Sc4As2Se3 in C2/m, #12 by HSE06 -> calculated Eg 0.7 eV